crystal  symmetry  functional  partial DOS of Ru 4d states at E_F per eV and Ru atom  partial DOS of Ga 4s states at E_F per eV and Ga atom  partial DOS of Ga 4p states at E_F per eV and Ga atom  partial DOS of Ge 4s states at E_F per eV and Ge atom  partial DOS of Ge 4p states at E_F per eV and Ge atom
tetragonal ruthenium gallium germanide (Ru5Ga4Ge)  P4/mmm  r²SCAN  1.36  0.014  0.12  0.044  0.11